{"formula": "amorphous Ga-Zn mixed oxide with a molar Ga-to-Zn ratio of 5:1", "case": "O atom (bonded to 2 Ga and 1 Zn at 1.82 to 1.95 Å) (the higher in coupling of 2 such), undefected host, quenched structure no. 8", "xc": "LAK on r2SCAN geometries", "remark": "such values missed their lab check; a learned potential made the glass", "C_Q(¹⁷O) [MHz]": 5.08}
{"formula": "gaseous Sb(OMe)", "case": "name: methoxoantimony", "xc": "G0W0@ωB97X-D3(BJ)//ωB97X-D3(BJ)", "remark": "not checked against measurements", "negative of the energy of occupied level 13 relative to vacuum, counted from the highest, degenerate levels grouped [eV]": 30.4}
{"formula": "(111) face of bare gold", "case": "ordered monolayer of the amine C8H19N (R-NH2 → RNH2*, R = octyl), 3.92 molecules/nm², 2 per cell", "xc": "rev-vdW-DF2", "remark": "this kind of calculation missed its lab check; such changes were mostly too negative; without the herringbone reconstruction; not every molecule is bonded to the surface", "ΔΦ [eV]": -1.72}
{"formula": "ScAl", "sg": "No. 221", "case": "vacancy-mediated migration of Sn, Al sublattice, paired with V_Al, rich limits at the elemental references or the onset of spontaneous vacancy formation, other compounds not considered", "xc": "RPBE on r2SCAN geometries", "remark": "the same calculation in r2SCAN missed its lab check; the whole cell distorts, so it may depend on the cell's size; an upper bound; diffusion in real samples may be far faster", "activation energy of diffusion with equilibrium vacancies, Sc-rich [eV]": 2.58, "activation energy of diffusion with equilibrium vacancies, Al-rich [eV]": 3.45}
{"formula": "zinc blende GaN with Sr on 16.7% of the cation sites and Sn on 16.7% of the cation sites", "case": "stress-free, one quasi-random Ga32Sr8Sn8N48 cell", "xc": "HSE06 on r2SCAN+rVV10 geometries", "remark": "not checked against measurements", "relative energy with respect to the wurtzite phase [meV per formula unit]": 35.0}
{"formula": "HCOOH* → COOH* + H* on Ru(0001) with 1.3 2,4-dimethylpentadienyl ligands per nm² preadsorbed", "case": "1.59 nm² cell, dmpd: 2,4-dimethylpentadienyl", "xc": "rev-vdW-DF2", "remark": "this method missed its lab check on clean surfaces' barriers; the saddle has no imaginary mode on a rigid slab; any barrier to entering the layer is left out", "transition-state energy referenced to the vapor-phase reactant [eV]": -0.53}
{"formula": "In2O3(111) (bixbyite, clean surface)", "case": "Cl atom (in BCl2; bonded to B; one of 2 alike) of reacted BCl3 (split into BCl2 (on O) and Cl (on In)), θ = 0.56 nm⁻²", "xc": "r2SCAN on r2SCAN+rVV10 geometries", "remark": "other products may be lower", "ground-state QTAIM charge of Cl [e]": -0.70, "Q_Bader of Cl (final state, incl. core-hole charge) [e]": 0.05, "screening electrons gained by the adsorbate with the core hole (Bader count, which overstates charge transfer)": 0.17, "max–min spread in initial-state Cl 2p3/2 chemical shifts among like atoms [eV]": 0.06}
{"formula": "antiferrodistortive SrTiO3", "case": "Tc_Ti, charge -1, spin 1, about C2h symmetry, nucleus: O with 2 Ti at 1.92 to 1.98 Å and 3 Sr at 2.74 to 2.78 Å, 4.39 Å from the atom with the most spin, mean of 4 alike", "xc": "HSE06 hybrid DFT", "remark": "some of the distortion may be the host's own", "¹⁷O principal hyperfine coupling constant (smallest in magnitude) [MHz]": -0.29, "oxygen-17 hyperfine interaction tensor eigenvalue with the middle absolute value [MHz]": -0.32, "principal component of A(¹⁷O) with the largest absolute value [MHz]": -1.40, "core spin-polarisation contribution to A_iso(¹⁷O) [MHz]": 0.35}
{"formula": "gas-phase dissociation Pd(OH)(dmap)⁺ → Pd(dmap)⁺ + OH", "case": "dmap: 1-dimethylamino-2-propoxo", "xc": "ωB97M-V//ωB97X-D3(BJ)", "remark": "not checked against measurements; the ion is at best metastable", "energy of dissociation at 0 K [eV]": 2.04}
{"formula": "CdSe", "sg": "No. 216", "case": "tensile loading in the [111] direction, uniaxial stress state", "xc": "r2SCAN meta-GGA", "remark": "on a k-mesh that may miss the band edges", "calculated Eg at 0% strain in tension [eV]": 1.03, "calculated Eg at 1% strain in tension [eV]": 1.00, "calculated Eg at 2.5% strain in tension [eV]": 0.94, "calculated Eg at 5% strain in tension [eV]": 0.84, "calculated Eg at 7.5% strain in tension [eV]": 0.72, "calculated Eg at 10% strain in tension [eV]": 0.58}
{"formula": "SiH3I* → SiH3* + I* on the Ni/Si-terminated NiSi(010) surface (lattice parameters b < a < c)", "xc": "rev-vdW-DF2", "remark": "it probably has a faster way to split", "breaking Si-I bond distance at the TS [angstrom]": 2.85, "absolute value of the transition-state imaginary frequency, frozen slab [cm^-1]": 76, "q_Bader(ads) at the TS [e]": -0.12, "zero-point vibrational energy correction to the forward reaction barrier [eV]": -0.02}
{"formula": "wurtzite AlN", "case": "S_N–N_i pair, charge 0, Cs symmetry, local vibrational mode: the 2nd highest of 2", "xc": "r2SCAN meta-GGA", "remark": "may lie within the host's longitudinal optical band", "vibrational frequency in the harmonic approximation [cm^-1]": 941, "harmonic vibrational frequency (72-site supercell, single k-point) [cm^-1]": 929, "ν̃_harm (¹⁴N → ¹⁵N at the defect's N) [cm^-1]": 921}